DFT (r2SCAN) gives TiVZnB2 (space group Amm2) an E_form of -0.7 eV atom⁻¹.
DFT (r2SCAN) gives Al₂BeMgTe₅ (space group Cm) an E_form of -0.6 eV atom⁻¹.
DFT (r2SCAN) predicts that YCo3Ge2 (space group P6/mmm) has an E_form of -0.3 eV atom⁻¹.
DFT (LDA) predicts that AlRbSi₂O₆ (space group C222₁) has an E_form of -3.1 eV atom⁻¹.